SiO2 on Si(111) (model 2), Si atom (bonded to 3 O at 1.61 to 1.63 Å and 1 Si at 2.34 Å; 4.0 Å from the defect's centre; 0.6 Å into the amorphous SiO2 from the interface) at a Si dangling bond (backed by three O) (charge 0; spin moment 1 μB; 1.2 Å into the amorphous SiO2 from the interface) in a stack by PBEsol ΔSCF on HSE06 geometries (remark: atoms' shifts narrowly missed their lab check; one small model of the interface; the frozen core made Si's shifts 12% too large in test molecules; includes this model's interface dipole) → Si 2p core-level shift in the initial-state approximation, relative to the average for atoms inside the silicon in the absence of the defect 1.10 eV, contribution of final-state effects to ΔE_B(Si 2p), measured from the mean E_B inside the Si without the defect 1.25 eV